First-principles data

V3Si (Pm-3m) | AM05 | density of states within about 0.2 eV of the Fermi energy: 1.384 states/eV per atom | average Fermi velocity: 1.810 10⁵ m/s
SrVAsO6 (P312) | GGA-PBEsol | electron effective mass m*: 0.97 m_e
2H-WSe2 | rMGGAC | computed E_gap: 1.2 eV [expt.: band gap 1.16 eV (single crystal, indirect, photocurrent spectroscopy)]
ScIn3Se6 (R3) | TASK | electron effective mass m*: 0.15 m_e
MnAu4 (I4/m) | BEEF-vdW | density of states within about 0.2 eV of the Fermi energy: 0.339 states/eV per atom | electron spin polarization in an energy window around EF: -14.95 % | highest spin moment of any atom: 4.097 Bohr magnetons [expt.: ordered moment 4.15 μB (for Mn, ordered alloy)]
GaAlNP (R3m), pressure: 6 GPa | DFT-LDA | computed E_gap: 0.0 eV
Mo2RhPt (P4/mmm) | vdW-DF2 | mean atomic volume: 16 Å³ per atom
KNa2TlBr4 (P2/m) | HSE06 hybrid DFT | crystal density: 3.936 g/cc | mean nearest-neighbour (NN) spacing: 3.113 Å | cell parameter a: 7.725 Å | b lattice parameter: 4.460 Å | lattice parameter c: 7.890 Å | conventional unit cell angle β: 109.0 degrees
ordered Mg0.5Cd0.25Hg0.25Te (P3m1), -2% equibiaxial strain in (0001) | HSE06 hybrid DFT | strain perpendicular to the (0001) plane: 1.567 %
WNi2 (Immm), -2% equibiaxial strain in (001) | HSE06 hybrid DFT | density of states within about 0.2 eV of the Fermi energy: 0.376 states/eV per atom | average Fermi velocity: 6.378 10⁵ m/s | energy difference ΔE with respect to the unstrained lattice: 16.48 meV per atom | mean in-plane stress (negative in compression): -11.14 GPa
La2Ir2Ag (Immm), on the lattice of La2Ir2Cu | TM | density of states within about 0.2 eV of the Fermi energy: 0.676 states/eV per atom
MoIr2Al (P4/mmm) | SCAN (remark: doubtful: it includes the strain energy of another functional's geometry) | E_form: -0.8 eV per atom
ordered Rb2NaP0.5As0.5 (P-6m2) | DFT-LDA | mean atomic volume: 32 Å³ per atom
Rb2Cs2ThO4 (C2/m) | DD-r2SCANH | computed E_gap: 4.1 eV
Rb4AgH5 (R-3m) | optB88-vdW | computed direct band gap: 1.557 eV
Ba2CaSb2 (P-3m1), in the unit cell of Ba2SrSb2 | r2SCAN-L | computed E_gap: 0.5 eV
SrPtF (R-3m) | r2SCAN+rVV10 (remark: doubtful: it includes the strain energy of another functional's geometry) | E_form: -2.4 eV per atom
Pd3In2 (I4/mmm) | PET-OMat-S (machine-learned potential) | C11: 120.9 GPa | C12: 121.9 GPa | C13: 102.0 GPa | C33: 167.0 GPa | C44: 42.14 GPa
Sc2Se3 (Pnma), (001) biaxial strain, ε∥ = +4.5%, ε⊥ = 0 | r2SCAN meta-GGA | lowest q = 0 optical phonon frequency ν_opt (minus sign if imaginary): 21.38 cm-1
RbCsSe (P4/nmm) | GGA-PBEsol | E_form: -1.0 eV per atom
AuScTe2 (I-42d) | r2SCAN meta-GGA | crystal density: 6.237 g/cc | mean nearest-neighbour (NN) spacing: 2.771 Å | cell parameter a: 6.354 Å | lattice parameter c: 13.11 Å | average nearest-neighbor distance at the 4-coordinate Sc site: 2.802 Å
ordered In0.8Al0.2N (Imm2), uniaxial [010] strain of +1.2% | GFN1-xTB (tight binding) | energy difference ΔE with respect to the unstrained lattice: 0.769 meV per atom | uniaxial stress σ (positive in tension): 1.238 GPa
SrIrGe3 (Fmm2) | GGA-PBEsol | mean atomic volume: 20 Å³ per atom
Gd2Si2O7 (C2/m), at 5 GPa | PET-OMat-S (machine-learned potential) | lowest q = 0 optical phonon frequency ν_opt (minus sign if imaginary): 71.31 cm-1